formula, symmetry, method, remark, heat of formation [eV per atom]
C4Cl6, "C2/m, #12", DFT (LDA), doubtful: it relaxed to a cell whose proportions differ from the given one's by over 8%, 0.05
Hf2Pd9Pt3Sc2, "Fmm2, #42", DFT-PBEsol, -, -0.97